Computed values

compound & space group & functional & volume per atom [Å³ per atom] \\
\hline
Ruddlesden-Popper Sr3Cr2O7 & I4/mmm & r²SCAN & 12.1 \\